BaTa₄O₁₁ in P6₃22 by r2SCAN => occupation n_5p per Ba atom 5.9, normalized first moment of the occupied Ba 5p projected density of states about the VBM -9.29 eV, occupation n_5d per Ta atom 2.3, normalized first moment of the occupied Ta 5d projected density of states about the VBM -3.48 eV, occupation n_2p per O atom 4.9, normalized first moment of the occupied O 2p projected density of states about the VBM -2.15 eV
Mn(O2)F4 in P-1 by r2SCAN+rVV10 => cell volume per atom 13 Å3/atom
Tl2HgMnCl6 in C2/m by r2SCAN+U+rVV10 => largest on-site spin moment (sphere-integrated) 4.44 Bohr magnetons
RbCoNbSe₃ in P2₁/m by r2SCAN => occupation n_4p per Rb atom 6.0, normalized first moment of the occupied Rb 4p projected density of states about the VBM -12.05 eV, occupation n_3d per Co atom 7.7, normalized first moment of the occupied Co 3d projected density of states about the VBM -2.24 eV, occupation n_4d per Nb atom 4.0, normalized first moment of the occupied Nb 4d projected density of states about the VBM -3.16 eV
Li₂Ge₂O₅ in Ccc2 by r2SCAN => calculated smallest valence-to-conduction band separation at the same k-point 4.27 eV
Ruddlesden-Popper Ca₄Mn₃O₁₀ by r2SCAN+U => a-axis electron effective mass 0.35 mₑ, effective electron mass in the b direction 0.37 mₑ
ScCo₄Ge₆ in I4̄2m by r2SCAN => Sc 3d partial density of states at the Fermi level per eV per Sc atom 0.58, Co 3d partial density of states at the Fermi level per eV per Co atom 0.73, Ge 4s partial density of states at the Fermi level per eV per Ge atom 0.027, Ge 4p partial density of states at the Fermi level per eV per Ge atom 0.21
CuCo₂Cr₆Se₁₂ in C2/m by r2SCAN => occupation n_4p per Se atom 4.6, selenium 4p band centre (filled states only, Fermi level at zero) -3.22 eV